- InAl3As4 in P-43m, La on Al's site, an ordered alloy: DD-RSH-CAM distance from the La atom to its nearest neighbour, As (charge +1) 2.84 Å, displacement of the La atom from the lattice site (charge +1) 0.60 Å, distance from the La atom to its nearest neighbour, As (charge 0) 2.84 Å, displacement of the La atom from the lattice site (charge 0) 0.08 Å